First-principles data

crystal	symmetry	system	measured	theory	remark	result
orthorhombic ZnAl2SiN4	Pmc21	-	-	HSE06	-	theoretical bandgap energy 5.08 eV
rhombohedral AlGeTe	R-3m	start: r²SCAN	-	GW (G₀W₀@r²SCAN)	-	theoretical bandgap energy 1.25 eV
tetragonal BaMg2Ir2	P4/nmm	-	-	r²SCAN+rVV10	-	theoretical bandgap energy 0.00 eV
triclinic CuGe16F31	P1	-	-	r²SCAN+D4	-	net magnetization 0.00 Bohr magnetons per atom
tetragonal K2VO(P2O7)	P4bm	-	-	r²SCAN+U	the magnetic order is undecided	net magnetization 0.00 Bohr magnetons per atom
orthorhombic Nb5MoC6	Pmma	-	-	r²SCAN	-	cell volume per atom 11.1 Å3/atom
orthorhombic AgAu3Sc4O8	Pmma	-	-	HSE06	-	E_f -2.35 eV/atom
monoclinic ordered Sr0.8Ca0.2O	C2/m	-	-	r²SCAN	-	E_f -3.02 eV/atom
rhombohedral Sr3Cd2P2Se2	R-3m	-	-	r²SCAN	-	cell volume per atom 27.0 Å3/atom
triclinic Hg10Zn6BeTcO18	P1	-	-	r²SCAN	-	E_f -0.87 eV/atom
NiMn7O16	P2/m	-	-	HSE06	-	theoretical bandgap energy 1.49 eV
β-gallium monoselenide(0001)	P63/mmc	-	GaSe (phase not stated): ionisation energy 5.4 eV	r²SCAN+rVV10	-	ionization potential 5.73 eV